Calculated properties

DFT-PBEsol run on PtCoOSe (R3m), (11-20) surface, 6.1 Å film finished: electron affinity (EA) = 4.98 eV